Calculated properties

According to r²SCAN+D3(BJ), PtNb3S8 in No. 164 has an incompressibility of 40 GPa.